DFT results

crystal & symmetry & theory & result \\
\hline
aluminum chloride oxide & Pca21, #29 & DFT (LDA) & hole effective mass (harmonic mean over directions) 1.603 m₀ \\
ZnCaP & C2/m, #12 & DFT-PBEsol & hole effective mass (harmonic mean over directions) 1.101 m₀; Hill shear modulus 31.65 GPa; Young's modulus (Voigt–Reuss–Hill average) 81.40 GPa; Poisson's ratio from the Hill-averaged bulk and shear moduli 0.286; aggregate compressional wave velocity V_P 5.359 km s⁻¹ \\